Computed values

r2SCAN ΔSCF predicts that a Ti atom (bonded to 6 N at 1.72 to 2.54 Å; bonded to the added N; 0.4 Å outside the electrode's outer plane against the amorphous SiO2) at N on O's site (2.1 Å into the amorphous SiO2 from the electrode's outer plane) in a stack of amorphous HfO2/amorphous SiO2 stack sandwiched between TiN(001) electrodes with 1.7 additional oxygen atoms/nm² (remark: atoms' shifts narrowly missed their lab check; one small model of the interface; the stack has a lower, rebuilt form) has a core-level Ti 2p binding-energy shift (relative to the same atom without the defect) of -0.76 eV.